r²SCAN run on InGaZnO4 in a low-density amorphous state at 5.24 g/cm³, O atom (bonded to 1 In, 1 Ga and 1 Zn; 3.61 Å from the defect) at an O vacancy holding two H (charge 0; as two H on metals; the missing O was bonded to 2 In and 2 Zn; nearest metals Zn at 2.1 Å, In at 2.2 Å, Zn at 2.6 Å, In at 3.2 Å and Ga at 3.4 Å) (remark: such values missed their lab check; a learned potential made the glass; includes a lasting rearrangement of the glass) finished: quadrupole coupling C_Q of ¹⁷O = 5.20 MHz, field-gradient asymmetry η = 0.58